DFT results

Task: estimate the HSEsol result for the (100) surface of MnNi2Cu [I4/mmm] (7.2 Å film).
Answer: density of states N(E) averaged over approximately E_F ± 0.2 eV 0.289 states/eV per atom, degree of spin polarisation around E_F -36.98 % and highest spin moment of any atom 4.243 μB

Task: estimate the HSE06 result for the (100) facet of Ag8Sb [I4/mmm, No. 139] (8.7 Å thick layer).
Answer: density of states N(E) averaged over approximately E_F ± 0.2 eV 0.237 states/eV per atom

Q: What does MACE-MPA-0+D3(BJ) (machine-learned potential) give for Al3PAs2 [Imm2]?
A: The min. optical phonon freq. at Γ (imag. as negative) is 99.77 1/cm.

Q: What does r²SCAN+D3(BJ)-ATM give for the (100) facet of In3AsSSe2 [Pmn21, No. 31] (8.2 Å thick layer) (remark: doubtful: it includes the strain energy of another functional's geometry)?
A: The surface energy is 0.46 J/m^2.

Task: estimate the HSE06 result for a neutral Pt-on-Si antisite defect (Pt_Si) (next to 2 Mo, 4 Pt and 2 Si) in MoPt2Si3 [Pmc21, No. 26] (24 atoms/cell).
Answer: density of states N(E) averaged over approximately E_F ± 0.4 eV 0.283 states/eV per atom

Q: What does HSE06 give for a Ta-for-Pd substitution (Ta_Pd) in Pd2In3 [P-3m1, No. 164] (substitution level 1/12)?
A: The density of states N(E) averaged over approximately E_F ± 0.4 eV is 0.284 states/eV per atom.

Task: estimate the HISS result for a slab model of the (110) surface of YPtPdIn (ca. 12 Å thick, outermost indium exchanged for aluminum).
Answer: calculated E_gap 0.00 eV

Q: What does r²SCAN+rVV10 give for the (10-10) surface of Hf2Ni4ZnGa [P-3m1] (10.5 Å film)?
A: The WF is 3.91 eV.

Q: What does r2SCAN give for Fe2PdPt5 [I4/mmm, No. 139] (remark: not the ground state)?
A: The mean atomic volume is 14.6 Å³ per atom.

Q: What does HISS give for CaMnOS [Cmc21, No. 36] (remark: not the ground state)?
A: The calculated E_gap is 3.49 eV.

Task: estimate the PET-OMAD-S (machine-learned potential) result for Nb3PdS6 [R-3].
Answer: ΔE_f -1.01 eV/atom

Q: What does r2SCAN give for TaNbCoSi2 [Imm2, No. 44]?
A: The transverse wave speed c_T in a polycrystalline solid is 3.925 km/s and the elastic Debye temperature θ_D is 538.9 K.